{"compound": "CoAl(10-10) surface", "space_group": "#166", "system": "6.3-Å-thick slab", "method": "PBE", "specific surface energy [J/m^2]": 1.5}
{"compound": "HfZrCN", "space_group": "Pmn21", "system": "(100) surface, 9.7 Å film", "method": "PBE", "specific surface energy [J/m^2]": 2.7}
{"compound": "zinc-blende ZnSe", "space_group": "F-43m", "system": "(110) surface, 8.0 Å film", "lab value": "surface energy = 0.6 J/m² ((110) face, fracture energy, fracture experiments)", "method": "PBEsol", "specific surface energy [J/m^2]": 0.4}
{"compound": "rock-salt YAs(0 0 1) surface", "space_group": "#225", "system": "11.7-Å-thick slab", "method": "r2SCAN", "remark": "doubtful: it includes the strain energy of another functional's geometry", "specific surface energy [J/m^2]": 0.7}